DFT results

TPSSh gives triclinic AlGaCdSe2TeS [P1, No. 1] (constrained to the MgGaAlSe2TeS lattice) a calculated Eg of 2.27 eV. r2SCAN meta-GGA gives rock-salt ZnS [Fm-3m] (started as rocksalt) (remark: doubtful: the gap is so narrow that the bands may be crossed or inverted) a calculated Eg of 0.13 eV. Experiment gives ZnS (phase not stated) a band gap of 3.68 eV (bulk, approximate value). LDA+U predicts that C14H26NiO6 [P-1] has a largest on-site spin moment of 1.768 μB. r2SCAN meta-GGA predicts that monoclinic PbCu2GeS2Se2 [C2, No. 5] has a calculated lowest direct bandgap of 1.344 eV.